Simulation summary

orthorhombic Al2PdY in Cmcm; DFT-r2SCAN; mean Bader basin volume (Y): 16.0 Å³; mean Bader basin volume (Pd): 31.3 Å³; mean Bader basin volume (Al): 14.4 Å³